Simulation summary

r2SCAN+rVV10 predicts that the etch step (*Si)2(*SiH)SiH + HCl(g) → (*Si)2SiHCl + *SiH2 (HCl breaking the Si-Si dimer bond; biaxially strained by -2%) on Si(100)(2×1) with two H atoms per dimer (one on each Si) (supercell cross-section 1.14 nm²) (remark: not checked against measurements) has an initial-state adsorption energy Ead (negative for binding) of -0.15 eV and an E_rxn (product minus isolated reactants) of -0.89 eV.